Calculated properties

Formula  Space group  Case  Method  Mean distance to the nearest neighbour [Å]  Shortest distance from Si to its first shell of neighbours [Å]  Longest distance from Si to its first shell of neighbours [Å]
ordered Sn₀.₂₅Si₀.₇₅O₂  Cmmm, No. 65  +2.4% strain along the [100] axis, no transverse cell relaxation  PBEsol  1.821  1.784  1.909